First-principles data

WCl5 adsorbed on bare Rh(111), coverage 1.01 per nm², intact | r2SCAN+rVV10 (remark: the clean slab may have lower forms; at best metastable, as a reacted form is lower in r2SCAN+rVV10) | closest bonding distance of adsorbate W to surface Rh: 2.44 Å | closest bonding distance of adsorbate Cl to surface Rh: 2.37 Å | largest W-Cl bond length change, adsorbed minus free molecule: 0.312 Å